DFT results

YIn2AlN4 [I4/mmm], at 2 GPa / PBE / volume per atom 12.4 A^3/atom